Task: estimate the DFT-LDA result for Hf₀.₅Zr₀.₅O₂ in the tetragonal P42/nmc structure with Y replacing 6.25% of the cations, charge-balanced by vacancies on 1.56% of the O sites (in-plane cell vectors of the polar phase's (111) plane scaled by -3% biaxial strain, own orientation of lowest energy, one special quasi-random Hf₁₅Zr₁₅Y₂O₆₃ cell) (remark: the same calculation in r2SCAN+rVV10 missed its lab check; the tetragonal cell is distorted, and is tetragonal only on average).
Answer: energy relative to the polar Pca21 film -45.2 meV per formula unit

Q: What does HSE06 on r2SCAN+rVV10 geometries give for monoclinic (P21/c) HfO2 with Mg on 3.12% of the cation sites and compensating vacancies on 1.56% of the O sites (clamped to the polar phase's (111) plane at -2% biaxial strain, in its own lowest orientation, one quasi-random Hf31MgO63 cell) (remark: not checked against measurements; the monoclinic phase is strongly distorted)?
A: The energy relative to the polar Pca21 film is -21.9 meV per formula unit.

Task: estimate the r2SCAN meta-GGA result for polar o-Hf₀.₅Zr₀.₅O₂ with 6.25% of the cations replaced by La and 1.56% of the O sites left vacant as compensation (in-plane cell vectors of the polar phase's (001) plane scaled by +2% biaxial strain, own orientation of lowest energy, one special quasi-random Hf₁₅Zr₁₅La₂O₆₃ cell) (remark: not checked against measurements).
Answer: energy relative to the polar Pca21 film -14.4 meV per formula unit

Task: estimate the HSE06 on r2SCAN+rVV10 geometries result for monoclinic ZrO₂, space group P21/c, doped with gadolinium (6.25% of cation sites) and containing 1.56% compensating oxygen vacancies (in-plane cell vectors of the polar phase's (001) plane scaled by +3% biaxial strain, own orientation of lowest energy, one special quasi-random Zr₃₀Gd₂O₆₃ cell) (remark: not checked against measurements).
Answer: energy relative to the polar Pca21 film -116.9 meV per formula unit

Task: estimate the DFT (PBEsol) result for ZrO₂ in the tetragonal P42/nmc structure with Sr replacing 3.12% of the cations, charge-balanced by vacancies on 1.56% of the O sites (in-plane cell vectors of the polar phase's (111) plane scaled by +1% biaxial strain, own orientation of lowest energy, one special quasi-random Zr₃₁SrO₆₃ cell) (remark: the same calculation in r2SCAN+rVV10 missed its lab check; the tetragonal cell has distorted in this method).
Answer: energy relative to the polar Pca21 film 15.7 meV per formula unit

Task: estimate the DFT (PBEsol) result for polar orthorhombic (Pca21) ZrO2 with Ce on 6.25% of the cation sites (clamped to the polar phase's (111) plane at 0% biaxial strain, in its own lowest orientation, one quasi-random Zr30Ce2O64 cell) (remark: not checked against measurements).
Answer: energy relative to the polar Pca21 film 0.0 meV per formula unit

Task: estimate the HSE06 on r2SCAN+rVV10 geometries result for ZrO₂, polar orthorhombic phase (Pca21) (epitaxially strained to the (111) plane of the polar phase at +2% biaxial strain, in its own lowest-energy orientation) (remark: not checked against measurements).
Answer: energy relative to the polar Pca21 film 0.0 meV per formula unit

Q: What does DFT (PBEsol) give for tetragonal (P42/nmc) HfO2 (clamped to the polar phase's (101) plane at 0% biaxial strain, in its own lowest orientation) (remark: the same calculation in r2SCAN+rVV10 missed its lab check)?
A: The energy relative to the polar Pca21 film is 76.8 meV per formula unit.

Q: What does HSE06 on r2SCAN+rVV10 geometries give for polar orthorhombic (Pca21) Hf0.5Zr0.5O2 with Ce on 6.25% of the cation sites (clamped to the polar phase's (111) plane at +3% biaxial strain, in its own lowest orientation, one quasi-random Hf15Zr15Ce2O64 cell) (remark: not checked against measurements)?
A: The energy relative to the polar Pca21 film is 0.0 meV per formula unit.

Q: What does r2SCAN+rVV10 give for polar orthorhombic Hf₀.₅Zr₀.₅O₂ with Ge substituting for 6.25% of the cations (in-plane cell vectors of the polar phase's (111) plane scaled by +1% biaxial strain, own orientation of lowest energy, one special quasi-random Hf₁₅Zr₁₅Ge₂O₆₄ cell) (remark: not checked against measurements)?
A: The energy relative to the polar Pca21 film is 0.0 meV per formula unit.

Q: What does DFT-LDA give for HfO₂ in the tetragonal P42/nmc structure with Al replacing 6.25% of the cations, charge-balanced by vacancies on 1.56% of the O sites (in-plane cell vectors of the polar phase's (111) plane scaled by +1% biaxial strain, own orientation of lowest energy, one special quasi-random Hf₃₀Al₂O₆₃ cell) (remark: the same calculation in r2SCAN+rVV10 missed its lab check; the tetragonal cell is distorted, and is tetragonal only on average)?
A: The energy relative to the polar Pca21 film is 25.1 meV per formula unit.

Task: estimate the DFT-LDA result for Mg:ZrO₂ in the antipolar Pbca phase, 3.12 cation% Mg, with compensating V_O on 1.56% of O sites (in-plane cell vectors of the polar phase's (001) plane scaled by -2% biaxial strain, own orientation of lowest energy, one special quasi-random Zr₃₁MgO₆₃ cell) (remark: not checked against measurements).
Answer: energy relative to the polar Pca21 film -41.4 meV per formula unit

Task: estimate the DFT-LDA result for ZrO₂ in the tetragonal P42/nmc structure with Al replacing 6.25% of the cations, charge-balanced by vacancies on 1.56% of the O sites (in-plane cell vectors of the polar phase's (001) plane scaled by -3% biaxial strain, own orientation of lowest energy, one special quasi-random Zr₃₀Al₂O₆₃ cell) (remark: the same calculation in r2SCAN+rVV10 missed its lab check).
Answer: energy relative to the polar Pca21 film -49.7 meV per formula unit

Task: estimate the r2SCAN+rVV10 result for monoclinic HfO₂, space group P21/c, doped with strontium (3.12% of cation sites) and containing 1.56% compensating oxygen vacancies (in-plane cell vectors of the polar phase's (111) plane scaled by 0% biaxial strain, own orientation of lowest energy, one special quasi-random Hf₃₁SrO₆₃ cell) (remark: not checked against measurements; the monoclinic phase is strongly distorted).
Answer: energy relative to the polar Pca21 film 52.0 meV per formula unit

Q: What does DFT (PBEsol) give for polar o-HfO₂ with 3.12% of the cations replaced by Ba and 1.56% of the O sites left vacant as compensation (in-plane cell vectors of the polar phase's (001) plane scaled by +2% biaxial strain, own orientation of lowest energy, one special quasi-random Hf₃₁BaO₆₃ cell) (remark: not checked against measurements)?
A: The energy relative to the polar Pca21 film is -15.4 meV per formula unit.

Task: estimate the DFT (PBEsol) result for monoclinic Hf₀.₅Zr₀.₅O₂, space group P21/c, doped with magnesium (3.12% of cation sites) and containing 1.56% compensating oxygen vacancies (in-plane cell vectors of the polar phase's (001) plane scaled by +2% biaxial strain, own orientation of lowest energy, one special quasi-random Zr₁₆Hf₁₅MgO₆₃ cell) (remark: not checked against measurements).
Answer: energy relative to the polar Pca21 film -85.1 meV per formula unit

Q: What does r2SCAN meta-GGA give for polar o-ZrO₂ with 6.25% of the cations replaced by Y and 1.56% of the O sites left vacant as compensation (in-plane cell vectors of the polar phase's (111) plane scaled by +2% biaxial strain, own orientation of lowest energy, one special quasi-random Zr₃₀Y₂O₆₃ cell) (remark: not checked against measurements)?
A: The energy relative to the polar Pca21 film is 0.0 meV per formula unit.

Q: What does HSE06 on r2SCAN+rVV10 geometries give for Hf₀.₅Zr₀.₅O₂ in the tetragonal P42/nmc structure with Ga replacing 6.25% of the cations, charge-balanced by vacancies on 1.56% of the O sites (in-plane cell vectors of the polar phase's (001) plane scaled by -3% biaxial strain, own orientation of lowest energy, one special quasi-random Hf₁₅Zr₁₅Ga₂O₆₃ cell) (remark: the same calculation in r2SCAN+rVV10 missed its lab check)?
A: The energy relative to the polar Pca21 film is -23.7 meV per formula unit.

Q: What does DFT-LDA give for Gd:Hf₀.₅Zr₀.₅O₂ in the antipolar Pbca phase, 6.25 cation% Gd, with compensating V_O on 1.56% of O sites (in-plane cell vectors of the polar phase's (111) plane scaled by +1% biaxial strain, own orientation of lowest energy, one special quasi-random Hf₁₅Zr₁₅Gd₂O₆₃ cell) (remark: not checked against measurements)?
A: The energy relative to the polar Pca21 film is -11.3 meV per formula unit.

Task: estimate the DFT-LDA result for t-phase Hf₀.₅Zr₀.₅O₂ (space group P42/nmc) with 6.25 cation% Ti (in-plane cell vectors of the polar phase's (001) plane scaled by -1% biaxial strain, own orientation of lowest energy, one special quasi-random Hf₁₅Zr₁₅Ti₂O₆₄ cell) (remark: the same calculation in r2SCAN+rVV10 missed its lab check).
Answer: energy relative to the polar Pca21 film 36.1 meV per formula unit

Task: estimate the DFT (PBEsol) result for polar o-ZrO₂ with 3.12% of the cations replaced by Ca and 1.56% of the O sites left vacant as compensation (in-plane cell vectors of the polar phase's (111) plane scaled by -2% biaxial strain, own orientation of lowest energy, one special quasi-random Zr₃₁CaO₆₃ cell) (remark: not checked against measurements).
Answer: energy relative to the polar Pca21 film 0.0 meV per formula unit

Task: estimate the HSE06 on r2SCAN+rVV10 geometries result for antipolar orthorhombic (Pbca) HfO2 with Si on 6.25% of the cation sites (clamped to the polar phase's (111) plane at 0% biaxial strain, in its own lowest orientation, one quasi-random Hf30Si2O64 cell) (remark: not checked against measurements).
Answer: energy relative to the polar Pca21 film 25.2 meV per formula unit

Q: What does HSE06 on r2SCAN+rVV10 geometries give for Ti-doped antipolar orthorhombic Pbca HfO₂ with 6.25% of the cation sites occupied by Ti (in-plane cell vectors of the polar phase's (111) plane scaled by +1% biaxial strain, own orientation of lowest energy, one special quasi-random Hf₃₀Ti₂O₆₄ cell) (remark: not checked against measurements)?
A: The energy relative to the polar Pca21 film is -1.5 meV per formula unit.

Q: What does DFT (PBEsol) give for Sc:Hf₀.₅Zr₀.₅O₂ in the antipolar Pbca phase, 6.25 cation% Sc, with compensating V_O on 1.56% of O sites (in-plane cell vectors of the polar phase's (001) plane scaled by -2% biaxial strain, own orientation of lowest energy, one special quasi-random Hf₁₅Zr₁₅Sc₂O₆₃ cell) (remark: not checked against measurements)?
A: The energy relative to the polar Pca21 film is -41.4 meV per formula unit.